Calculated properties

Task: estimate the r²SCAN-L result for intermetallic PtNiCu₆ in P4/mmm, No. 123.
Answer: cell volume per atom 12.1 A^3/atom